{"formula": "O10 Sr4 Zr3", "sg": "I4/mmm, tetragonal", "case": "+3% strain applied along the [100] axis", "xc": "SevenNet-l3i5+D3(BJ) (machine-learned potential)", "energy relative to the unstrained cell [meV/atom]": 10.24, "uniaxial stress, positive in tension [GPa]": 6.996}